SiO2 (amorphous, 4.1 surface OH per nm²), Nb atom (bonded to 5 Cl, and to O of the surface) of intact adsorbed NbCl5, θ = 0.69 nm⁻² by HSE06 ΔSCF on r2SCAN+rVV10 geometries (remark: its lab check passed, but had no case like this; one small patch, and a learned potential made the glass; the surface is metastable, as it has a lower form; its calibration, in a metal, may not carry over; less sure for a transition metal in a compound) => Nb 3d5/2 core-level binding energy (CLBE, from the surface's pre-adsorption vacuum level, aligned to one measured peak) 213.85 eV